1. Ag3Al3Cu2 in #160, mercury at the aluminum position (next to 9 Al and 3 Cu), 1 out of 12: DFT-PBEsol density of states within about 0.4 eV of the Fermi level 0.281 states/eV per atom
2. AuPd2 in #139, zirconium at the gold position, 1 out of 9: DFT-r2SCAN density of states within about 0.4 eV of the Fermi level 0.913 states/eV per atom
3. Ag3BiSe4 in #31: OFR2 density of states within about 0.4 eV of the Fermi level 0.578 states/eV per atom
4. CLaSi2W2 in #123, bismuth at the silicon position, 1 out of 8: DFT-HSE06 density of states within about 0.4 eV of the Fermi level 0.319 states/eV per atom
5. CrIrTi2 in #123, manganese at the chromium position, 25% Mn doping: DFT-HSE06 density of states within about 0.4 eV of the Fermi level 0.322 states/eV per atom, spin polarisation near the Fermi level -71.86 %
6. IrRhTa in #194, neutral rhodium vacancy, 36-atom supercell: DFT-HSE06 density of states within about 0.4 eV of the Fermi level 0.448 states/eV per atom
7. Au2CuPd2 in #12: DFT-PBEsol (remark: doubtful: the average over energy may be far from the value at the Fermi level itself, and can even change the other way) density of states within about 0.4 eV of the Fermi level 0.528 states/eV per atom
8. α-molybdenum diboride in #191: rSCAN density of states within about 0.4 eV of the Fermi level 0.485 states/eV per atom
9. CuPt3Sc2Si4 in #115, cobalt at the platinum position (12-fold site), 1 out of 12: TM density of states within about 0.4 eV of the Fermi level 0.481 states/eV per atom
10. ordered SnS1.5Te0.5 in #156, antimony at the tellurium position, 1 out of 4: TM density of states within about 0.4 eV of the Fermi level 0.253 states/eV per atom
11. ScPd14Zn in P4/mmm: WC density of states within about 0.4 eV of the Fermi level 1.100 states/eV per atom
12. Pt3Ti5 in #115, neutral titanium vacancy (6-fold site), 32-atom supercell: HSE12s density of states within about 0.4 eV of the Fermi level 0.626 states/eV per atom